{"formula": "K₄Na₂PAs", "sg": "P6̄m2, No. 187", "xc": "DFT-r2SCAN", "lowest optical phonon at the zone centre (negative if imaginary) [cm⁻¹]": 60.56}
{"formula": "In₄Ga₂P₃As₃", "sg": "P3m1, No. 156", "case": "at a pressure of 4 GPa", "xc": "DFT-r2SCAN", "lowest optical phonon at the zone centre (negative if imaginary) [cm⁻¹]": 30.24}
{"formula": "TaO", "sg": "R3̄m, No. 166", "case": "at a pressure of 16 GPa", "xc": "DFT-HSE06", "lowest optical phonon at the zone centre (negative if imaginary) [cm⁻¹]": 256.5}
{"formula": "HgZn₅Te₆", "sg": "P3m1, No. 156", "xc": "DFT-PBEsol", "lowest optical phonon at the zone centre (negative if imaginary) [cm⁻¹]": 18.99, "mean lattice thermal conductivity at 300 K [W/(m K)]": 2.904, "lattice thermal conductivity across the c axis at 300 K [W/(m K)]": 3.548, "mean lattice thermal conductivity at 300 K with a single isotope of each element [W/(m K)]": 2.968}
{"formula": "ZnSiS₃", "sg": "R3̄, No. 148", "xc": "PET-OMat-S+D3(BJ) (machine-learned potential)", "lowest optical phonon at the zone centre (negative if imaginary) [cm⁻¹]": 46.11}
{"formula": "PbCd₄S₃Se₂", "sg": "C2/m, No. 12", "xc": "PET-MAD-S 1.6 (machine-learned potential)", "lowest optical phonon at the zone centre (negative if imaginary) [cm⁻¹]": 45.99}
{"formula": "TaN", "sg": "P6̄2m, No. 189", "case": "at a pressure of 8 GPa", "xc": "DFT-PBEsol", "lowest optical phonon at the zone centre (negative if imaginary) [cm⁻¹]": 151.0}
{"formula": "BaGaAlSe₄", "sg": "P4/nbm, No. 125", "case": "+1.5% (001) biaxial strain", "xc": "optPBE-vdW", "lowest optical phonon at the zone centre (negative if imaginary) [cm⁻¹]": 31.71}